DFT results

scalar-relativistic ωB97M-V run on B + Rb system (two neutral atoms in free space), zero of energy at infinitely separated atoms, lowest electronic state obtained (remark: not checked against measurements) finished: pair potential V(r) at r = 0.9 Å = 70.14 eV, pair potential V(r) at r = 1 Å = 45.51 eV, pair potential V(r) at r = 1.1 Å = 29.67 eV, pair potential V(r) at r = 1.2 Å = 19.60 eV, pair potential V(r) at r = 1.3 Å = 13.21 eV, pair potential V(r) at r = 1.4 Å = 9.113 eV
DD-PBE0 run on H_i in a-Ga-Zn-O (Ga:Zn = 2:1), 168-atom supercell, sample 4, EF at the CBM, referenced to ½H2 (remark: a learned potential made the glass; not checked against measurements) finished: lowest defect formation energy over all sites, charge state +1 = 0.05 eV, most-stable-site formation energy (charge -1, only hydridic H counted at -1) = -0.47 eV
HSE06 (relaxed in HSE06) run on one Cl atom replacing one O atom in amorphous In-Zn oxide (In:Zn atomic ratio 1:5), O site, originally CN = 4 with r(O–Zn) = 1.94, 1.94, 2.03, 2.14 Å (remark: a learned potential made the glass; not checked against measurements; one site in one model) finished: V_O filling energy per ½Cl2 (charge 0 vacant, +1 occupied, εF at the CBM, negative if energy is released) = -2.36 eV, V_O filling energy per ½Cl2 (charge +2 vacant, +1 occupied, εF at the CBM, negative if energy is released) = -1.68 eV
PBEsol ΔSCF on HSE06 geometries run on model structure 2 for the SiO2-on-Si(110) system, Si atom (bonded to 3 O at 1.61 to 1.65 Å and 1 Si at 2.35 Å; 1.1 Å into the amorphous SiO2 from the interface) in a stack (remark: atoms' shifts narrowly missed their lab check; one small model of the interface; the frozen core made Si's shifts 12% too large in test molecules; includes this model's interface dipole) finished: ΔEB(Si 2p) referenced to the average line position inside the silicon = 2.35 eV, initial-state Si 2p core-level shift with respect to the average line position in the Si interior = 1.16 eV, final-state screening component of the Si 2p XPS shift from the mean line in the bulk-like region of the Si = 1.19 eV
HSE06 run on hexagonal moly disilicide, I_{Si} center (remark: this charge state isn't settled) finished: distance between I and its nearest neighbor Mo in the -1 charge state = 2.60 Å, Δr(I) from the lattice site, q = -1 = 0.18 Å, distance between I and its nearest neighbor Si in the -3 charge state = 2.57 Å, Δr(I) from the lattice site, q = -3 = 0.33 Å
ωB97M-V//ωB97X-D3(BJ) run on dissociative attachment of a free electron to TiOI2 (gas phase, products TiI2⁻ and O) (remark: not checked against measurements; unsure, as CCSD(T) disagrees; a ground state's spin is unsure) finished: 0 K thermochemical threshold energy = 4.47 eV
DD-RSH-CAM run on wurtzite InN (space group P63mc), interstitial H finished: distance between H and its nearest neighbor N in the +1 charge state = 1.02 Å
RPBE-D3//r2SCAN+rVV10 run on SiMe3(NMe2) adsorbed on fluorinated bixbyite In2O3(111), with 3.4 bridging F per nm², associative (non-dissociative) adsorption at 0.56 nm⁻² (remark: not checked against measurements) finished: energy of adsorption, negative when adsorption is favorable = -1.06 eV
r2SCAN-D4//ωB97X-D3(BJ) run on electron-induced heterolysis Mo(O2CH)2 → Mo(O2CH)⁺ + O2CH⁻ in the gas phase (remark: not checked against measurements) finished: 0 K thermochemical threshold energy = 8.75 eV
harmonic transition-state theory on rev-vdW-DF2 run on the reaction RuH2(PF3)* → RuH(PF3)* + H* on Ru(0001) (remark: this method missed its lab check on barriers; a bond is so stretched that an adsorbate may be little more than its pieces; a ligand is bound by another atom than usual; the barrier may be too low, as DFT didn't follow the whole path) finished: lg(k_rev/s⁻¹) at 300 °C, site-normalised, unit coverages = 8.0
transition-state theory on rev-vdW-DF2//r2SCAN+rVV10 (no better than guessing on published processes) run on bare Mo(110) vs. amorphous Si3N4 (4.3 nm⁻² NH2, 4.3 nm⁻² NH), initial uptake of Mo(CO)6 after the inhibitor (dimethylamino)trimethylsilane (100 Pa; a layer with a one-molecule gap in each cell wherever it stays), at 10 Pa precursor (remark: this method missed its lab check on sticking probabilities; first steps on ideal surfaces, not a film's selectivity; one patch of a glass that a learned potential made; the slab has a lower form; this approach missed its lab check on selectivity; uptake on Mo(110) may be too high) finished: lg of the substrate-to-substrate uptake rate ratio, Mo(110) divided by Si3N4, T = 150 °C = 13.2, lg of the substrate-to-substrate uptake rate ratio, Mo(110) divided by Si3N4, T = 250 °C = 11.5, lg of the substrate-to-substrate uptake rate ratio, Mo(110) divided by Si3N4, T = 350 °C = 10.3
r2SCAN-D4//PBE0-D3(BJ) run on gas-phase reaction Si(CH3)3(N(C(CH3)(NCH3))(CH3)) → HMe-amd + Si(CH2)(CH3)2, HMe-amd: N,N'-dimethylacetamidine (remark: not checked against measurements) finished: ΔrH(298 K) = 260.4 kJ mol⁻¹
r2SCAN+rVV10 on r2SCAN geometries run on platinum (Pt) (space group Fm-3m), cleavage through a sheet of interstitial H in the (111) plane, 3.72 H atoms/nm² (1 per 4 primitive surface cells), charge-neutral supercell, cleaved between atomic layers 2.27 Å apart finished: segregation energy per H atom from the bulk to the relaxed fracture surface (negative for an embrittler) = -1.21 eV, relaxed (W_sep − W_sep,pure)/W_sep,pure = -17.1 %
HSE06 on r2SCAN geometries run on amorphous InGaZnO4 (cooled at 270 K/ps), O atom (bonded to 2 Ga and 1 Zn; 3.38 Å from the defect) at interstitial H (charge +1; as a hydroxyl; nearest metals Zn at 2.3 Å, Zn at 2.4 Å, Ga at 2.5 Å, Ga at 2.8 Å and In at 3.2 Å) (remark: such values missed their lab check; a learned potential made the glass) finished: ¹⁷O quadrupole coupling C_Q (eQV_zz/h) = 5.90 MHz
PBE0-D3(BJ) run on gaseous IrCp(CO)(CNMe), CNMe: methyl isocyanide finished: dipole moment = 3.09 D, HOMO energy level = -5.46 eV, calculated E_LUMO − E_HOMO = 5.05 eV, zero point energy = 370.4 kJ mol⁻¹, S°_298 = 461 J/(mol K), harmonic IR peak position of the most intense band = 2164 cm^-1
RPBE run on hcp Ru(0001) / 7 atomic planes of Ta-terminated WC-type TaN(0001) / hcp Ru(0001) junction, films in order from the bottom, supercell of 16/13/16 surface cells, strained ≤ 1.4% to match, close-packed rows of each film at 14° then 14° to those of the film below (remark: the same calculation in r2SCAN missed its lab check; an idealized interface) finished: work of adhesion Wad of the interface between TaN and the top Ru layer = 4.82 J m-2
transition-state theory on r2SCAN+rVV10 run on amorphous Si3N4 with 4.3 NH2 and 4.3 NH per nm², methoxo(methyl)bis(methylcyclopentadienyl)hafnium adsorbed on a full inhibitor layer of butanal (bound by butanal → C4H8O*; 0.9 per nm²), 1.16 nm² cell, gas at 10 Pa (remark: not checked against measurements; one patch of a glass that a learned potential made; the slab has a lower form; with estimated vibrations) finished: log10 of the equilibrium fractional coverage of the molecular (non-dissociated) precursor state at 250 °C, ignoring its reactions = -5.4
ωB97M-V/SMD//B3LYP-D4 run on Si–N bond scission in aqueous Si(NH2)3-NHSi(CH3)3, a molecular model of SiCN, by H2O with the aid of H3PO4, extra explicit waters: 3, etchant: 1 M, mechanism: associative (remark: this method missed its lab check; in ωB97M-V/SMD it lies below a neighboring minimum, so is no barrier from that side) finished: free energy of the H-transfer transition state TS3 relative to the isolated reactants at 25 °C = -57.2 kJ mol⁻¹
r2SCAN ΔSCF on r2SCAN+rVV10 geometries run on adsorbate-free Co(0001), surface Co atom (bonded to H and 9 Co; level with the adsorbate-free surface's top heavy atom; one of 2 alike) beside reacted SiH(NMe2)3 (split into C6H18N3Si (on Co) and H (on Co)), 1.19 nm⁻² coverage (remark: its lab check passed, but had no case like this; its calibration, in a metal, may not carry over; other products may be lower; about the mean of a spin-split line) finished: Co 2p3/2 core-level binding energy (CLBE, Fermi-level reference, aligned to one measured peak) = 778.37 eV
PBEsol run on polar orthorhombic (Pca21) HfO2 with uncompensated vacancies on 1.56% of the O sites, clamped to the polar phase's (111) plane at 0% biaxial strain, in its own lowest orientation, Hf32O63 cell (remark: not checked against measurements) finished: shortest cell edge in the pseudocubic setting = 5.017 Å, pseudocubic lattice parameter bpc, with apc ≤ bpc ≤ cpc = 5.034 Å, longest pseudocubic axis = 5.225 Å
PBEsol ΔSCF on r2SCAN geometries run on amorphous Ta2O5 capacitor with TiN(001) electrodes and 5.2 excess O atoms per nm², O atom (bonded to 2 Ta at 1.86 to 1.92 Å with an angle of 154°; 4.0 Å into the amorphous Ta2O5 from the electrode's outer plane) in a stack (remark: atoms' shifts narrowly missed their lab check; one small model of the interface; the shift's zero is unsure by a few tenths of an eV) finished: O 1s binding energy shift relative to the average in amorphous Ta2O5 at 3 to 5.5 Å from the metal = -0.01 eV, O 1s core-level shift in the initial-state approximation with respect to the mean line in the amorphous Ta2O5 between 3 and 5.5 Å from the metal = -0.11 eV, O 1s final-state shift vs. the mean BE in a-Ta2O5 at 3–5.5 Å from the metal = 0.10 eV
optB88-vdW//r2SCAN+rVV10 run on OH-terminated amorphous Ta2O5 (4.7 OH nm⁻²), reaction O-H* + MoO2Cl2 → O-MoO2Cl* + HCl at a full inhibitor layer of butanethiol (bound by BuSH + OH* → C4H9S* + H2O; 3.1 per nm²), less one molecule per cell,, supercell area of 1.27 nm² (remark: not checked against measurements; an unconfirmed saddle; one patch of a glass that a learned potential made; the slab has a lower form) finished: transition-state energy relative to the separated reactants = -0.46 eV, barrier height measured from the adsorbed state = 0.53 eV, ΔE‡ shift of the TS level by the inhibitor (inhibited − uninhibited, best site on each) = 0.79 eV
r2SCAN+rVV10 run on cation-anion co-doped m-HfO2 (P21/c), Al on 12.5% of cation sites, F on 6.25% of anion sites, fully relaxed, single Hf28Al4O60F4 SQS finished: mean Born dynamical charge of Al = 3.34 e, mean Born dynamical charge of Hf = 5.04 e, mean Born dynamical charge of O = -2.48 e, mean Born dynamical charge of F = -1.47 e
r2SCAN ΔSCF run on a-In–Ga–Zn–O with cation ratio In:Ga:Zn = 1:1:2, O atom (neighbours Zn at 2.00 Å (which has 4 O), In at 2.17 Å (5 O), In at 2.27 Å (5 O), In at 2.28 Å (5 O); 2.82 Å from the defect) at an O vacancy (charge +2; the missing O was bonded to 1 In, 1 Ga and 2 Zn; nearest metals Zn at 1.8 Å, In at 2.3 Å, Zn at 2.5 Å, Zn at 3.0 Å and Ga at 3.1 Å) (remark: not checked against measurements; a learned potential made the glass; includes a lasting rearrangement of the glass; without the cell's charged background, about 0.2 eV higher per unit of positive charge) finished: O 1s chemical shift in binding energy, referenced to the average of all O sites in the defect-free film = -0.39 eV
ωB97M-V//ωB97X-D3(BJ) run on dissociative electron attachment to gas-phase SnH3(OH) producing SnH3⁻ and OH (remark: not checked against measurements) finished: 0 K thermochemical threshold energy = 1.96 eV
a collision-limit estimate on CCSD(T)//PBE0-D3(BJ) run on gas-phase reaction Ru(cod)(CO)3 → Ru(cod)(CO)2 + CO, cod: 1,5-cyclooctadiene (remark: not checked against measurements) finished: upper limit of log10 k∞ (k∞ in s⁻¹) at 200 °C = 3.3, upper limit of log10 k∞ (k∞ in s⁻¹) at 300 °C = 5.8, upper limit of log10 k∞ (k∞ in s⁻¹) at 400 °C = 7.6
LDA run on perovskite compound LaLuO3, (001) film coherently strained by -2% in plane, P21/m, pseudocubic frame with a ≤ b, monodomain at 0 K and fixed strain (remark: not checked against measurements) finished: avg. static dielectric constant κ = 29.2, static εr perpendicular to the film surface = 31.2, a-axis static dielectric constant = 22.5, static permittivity εb = 33.9, static dielectric constant along c = 31.1
ωB97X-D3(BJ) run on reaction HfI4(g) + SiH4(g) → Hf(SiH3)I3(g) + HI(g) finished: r(Hf–I) of the reacting bond in the first reactant = 2.64 Å, Mayer bond index for the Hf-I bond that reacts in the first reactant = 1.26, Hirshfeld charge q_Hf in reactant 1 = 0.39 e, length of the reacting H–Si bond in the second reactant = 1.48 Å, BO_Mayer(H–Si) of the reacting bond in reactant 2 = 0.96
r2SCAN+rVV10//rev-vdW-DF2 run on solid Ga(C5H7O3)3 (C5H7O3 has SMILES COC(=O)C=C(C)[O-]), molecular solid in P-1, primitive cell of 2 formula units, assumed to pack like the corresponding aluminum compound (remark: the same calculation in rev-vdW-DF2 missed its lab check on differences between like compounds) finished: static-lattice sublimation energy = 151.2 kJ mol⁻¹, molar enthalpy of sublimation at T = 298 K, taken as the electronic sublimation energy minus 2RT = 146.2 kJ mol⁻¹
r2SCAN run on alpha-aluminium oxide, Se_{O} center, spin state with total moment 1 μB for defect charge +5 and 0 μB for defect charge +4 (remark: it has rearranged away from the named sites; an unsure charge correction; such values missed their lab check) finished: relaxation energy in charge state +5, from the equilibrium geometry of charge state +4 = 1.18 eV, S (q = +5, from the q = +4 geometry) = 29, effective phonon energy ħΩ in charge state +5, along the +5/+4 configuration coordinate = 32 meV, relaxation energy in charge state +4, from the equilibrium geometry of charge state +5 = 1.26 eV, S (q = +4, from the q = +5 geometry) = 25, effective phonon energy ħΩ in charge state +4, along the +5/+4 configuration coordinate = 41 meV
transition-state theory on optB88-vdW//r2SCAN+rVV10 run on clean molybdenum (110) surface, dicarbonyl(methylcyclopentadienyl)(nitrosyl)molybdenum adsorbed, surface cell area 1.12 nm², p = 10 Pa (remark: not checked against measurements; the adsorbed molecule has a nearly broken bond) finished: log10 of the equilibrium fractional coverage of the molecular (non-dissociated) precursor state at 250 °C, ignoring its reactions = 0.0
TASK run on H_i near the m-HfO2(001)/a-SiO2 interface, d = 1.6 Å from interface 1 into a-SiO2, bonding: 1 O (q = +1), 1 Si (q = -1) (remark: one site in one model; includes a wider rearrangement of the stack; the same calculation in HSE06 missed its lab check) finished: Et − EV (+1/-1, m-HfO2) = 4.00 eV